Q: What does HSE06 (relaxed in HSE06) give for vacant O site in amorphous In–Ga oxide (In:Ga = 2:1) (remark: a learned potential made the glass; not checked against measurements)?
A: The spread (σ) between samples of the long-range migration energy barrier from the most stable site, charge +2 is 0.18 eV.

Q: What does hybrid DFT (HSE06) give for hydrogen interstitial in low-density a-InGaZnO4 with a density of 4.75 g cm⁻³ (remark: a learned potential made the glass; the activation energy is too high, to judge by measurements)?
A: The spread (σ) between samples of the long-range migration energy barrier from the most stable site, charge +1 is 0.21 eV.